When the gas-phase protolysis Ir(CH2CHCHCH2)Cp + HCl → Ir(CH2CHCHCH2)Cl + CpH is calculated with ωB97X-D3(BJ), the Ir-C distance (reacting bond in the first reactant) is 2.19 Å, the Ir-C Mayer bond order (reacting bond in the first reactant) is 2.16, the Hirshfeld charge on the Ir in the first reactant is 0.15 e, the H-Cl distance (reacting bond in the second reactant) is 1.28 Å and the H-Cl Mayer bond order (reacting bond in the second reactant) is 0.99.